First-principles data

According to PBEsol, E-phase TiNiSi(001) surface (13.9 Å film) has a mean distance to the nearest neighbour of 2.373 Å, a distance between the film's outermost nuclei of 12.66 Å and a shortest distance between two atoms of 2.248 Å. According to PBEsol, CoPdGe(100) surface (No. 129) (8.9 Å film) has a mean distance to the nearest neighbour of 2.390 Å, a distance between the film's outermost nuclei of 7.379 Å and a shortest distance between two atoms of 2.319 Å. At the r²SCAN level, KCdSb(100) surface (No. 129) (14.4 Å film) shows a mean distance to the nearest neighbour of 3.111 Å, a distance between the film's outermost nuclei of 12.28 Å and a shortest distance between two atoms of 2.806 Å. According to PBE, CsAuBr3 perovskite(100) surface (No. 139) (11.9 Å film) has a mean distance to the nearest neighbour of 2.755 Å, a distance between the film's outermost nuclei of 11.37 Å and a shortest distance between two atoms of 2.428 Å. According to rev-vdW-DF2, a two-dimensional (2D) nanosheet of CdI2-type MnI2 (3 layers) (remark: not the ground state) has a mean distance to the nearest neighbour of 2.891 Å, a height between the outermost atoms of 16.91 Å and a mean spacing of the layers of 6.796 Å. At the PBE level, CdCaAsCl(11-20) surface (No. 187) (7.0 Å film) shows a mean distance to the nearest neighbour of 2.646 Å, a distance between the film's outermost nuclei of 5.121 Å and a shortest distance between two atoms of 2.587 Å. According to PBEsol, the (10-10) surface of TaN (P-62m) (12.0 Å film) has a mean distance to the nearest neighbour of 2.075 Å, a distance between the film's outermost nuclei of 10.12 Å and a shortest distance between two atoms of 2.038 Å. According to PBE, TiSi(010) surface (No. 65) (4.2 Å film) has a mean distance to the nearest neighbour of 2.629 Å, a distance between the film's outermost nuclei of 2.096 Å and a shortest distance between two atoms of 2.616 Å. At the PBE level, the (010) surface of HfZr2MoC4 (Cm) (4.9 Å film) shows a mean distance to the nearest neighbour of 2.133 Å, a distance between the film's outermost nuclei of 3.422 Å and a shortest distance between two atoms of 1.982 Å. At the PBE level, YNbO4(100) surface (No. 4) (15.6 Å film) shows a mean distance to the nearest neighbour of 2.002 Å, a distance between the film's outermost nuclei of 14.91 Å and a shortest distance between two atoms of 1.825 Å. According to LDA, In2AlPAs2(010) surface (No. 8) (6.2 Å film) has a mean distance to the nearest neighbour of 2.442 Å, a distance between the film's outermost nuclei of 4.734 Å and a shortest distance between two atoms of 2.310 Å. At the PBE level, GaAl2Sb3(11-20) surface (No. 156) (8.8 Å film) shows a mean distance to the nearest neighbour of 2.682 Å, a distance between the film's outermost nuclei of 7.213 Å and a shortest distance between two atoms of 2.669 Å. At the PBE level, monoclinic AlGaO3(100) surface (No. 12) (20.9 Å film) shows a mean distance to the nearest neighbour of 1.847 Å, a distance between the film's outermost nuclei of 19.99 Å and a shortest distance between two atoms of 1.778 Å. According to PBE, rutile TiO2(100) surface (No. 136) (13.9 Å film) has a mean distance to the nearest neighbour of 1.876 Å, a distance between the film's outermost nuclei of 13.59 Å and a shortest distance between two atoms of 1.839 Å. According to PBEsol, tetragonal ZrO2(100) surface (7.2 Å film) has a mean distance to the nearest neighbour of 2.012 Å, a distance between the film's outermost nuclei of 5.678 Å and a shortest distance between two atoms of 1.994 Å. According to LDA, InGaZnO4(11-20) surface (No. 160) (6.6 Å film) has a mean distance to the nearest neighbour of 1.915 Å, a distance between the film's outermost nuclei of 5.154 Å and a shortest distance between two atoms of 1.836 Å. At the PBE level, the (001) surface of Ti2Ag (I4/mmm) (12.1 Å film) shows a mean distance to the nearest neighbour of 2.857 Å, a distance between the film's outermost nuclei of 10.02 Å and a shortest distance between two atoms of 2.792 Å. According to PBEsol, the (100) surface of Ni2MnGa (I4/mmm) (7.5 Å film) has a mean distance to the nearest neighbour of 2.440 Å, a distance between the film's outermost nuclei of 5.782 Å and a shortest distance between two atoms of 2.364 Å. At the LDA level, Ta2O5(010) surface (No. 65) (12.9 Å film) shows a mean distance to the nearest neighbour of 1.920 Å, a distance between the film's outermost nuclei of 10.94 Å and a shortest distance between two atoms of 1.872 Å. At the PBE level, the (11-20) surface of Mg2HgZn2Te5 (R3m) (6.8 Å film) shows a mean distance to the nearest neighbour of 2.710 Å, a distance between the film's outermost nuclei of 5.205 Å and a shortest distance between two atoms of 2.614 Å. According to rev-vdW-DF2, a two-dimensional (2D) nanosheet of 1T-CrTe2 (1 layer) has a mean distance to the nearest neighbour of 2.687 Å, a height between the outermost atoms of 3.310 Å and a lattice constant a of 3.667 Å. At the PBEsol level, NiO(101) surface (No. 131) (9.7 Å film) shows a mean distance to the nearest neighbour of 1.831 Å, a distance between the film's outermost nuclei of 8.400 Å and a shortest distance between two atoms of 1.766 Å. According to rev-vdW-DF2, a sheet of InGaSeTe (Cm) (1 layer) has a mean distance to the nearest neighbour of 2.605 Å, a height between the outermost atoms of 3.510 Å, a lattice constant a of 4.035 Å and a lattice constant b of 10.69 Å. At the PBEsol level, pyrite-type PtBi2(001) surface (No. 205) (6.7 Å film) shows a mean distance to the nearest neighbour of 2.684 Å, a distance between the film's outermost nuclei of 4.791 Å and a shortest distance between two atoms of 2.682 Å.